Simulation summary

r2SCAN gives SmPd₅Au₄ [P4/m, #83] a minimum over directions of the r2SCAN phonon-limited resistivity ρ at room temperature of 9.66 micro-ohm cm, a resistivity ratio of the least conductive to the most conductive direction at the r2SCAN level of 1.42, a Ziman resistivity ρ$_e$-ph at T = 77 K (r²SCAN) of 2.40 micro-ohm cm, a temperature coefficient of the phonon-limited resistivity at room temperature in r2SCAN of 0.347 % per K, a Drude momentum relaxation time at room temperature calculated with r²SCAN of 36.6 fs and a plasma energy ħω_p (r2SCAN) of 3.33 eV.
r2SCAN predicts that rhombohedral In$_3$GeTe$_4$ [R$\bar{3}$m] has a minimum over directions of the r2SCAN phonon-limited resistivity ρ at room temperature of 81.63 micro-ohm cm, a resistivity ratio of the least conductive to the most conductive direction at the r2SCAN level of 1.08, a Ziman resistivity ρ$_e$-ph at T = 77 K (r²SCAN) of 19.48 micro-ohm cm, a temperature coefficient of the phonon-limited resistivity at room temperature in r2SCAN of 0.339 % per K, a Drude momentum relaxation time at room temperature calculated with r²SCAN of 3.2 fs and a plasma energy ħω_p (r2SCAN) of 4.20 eV.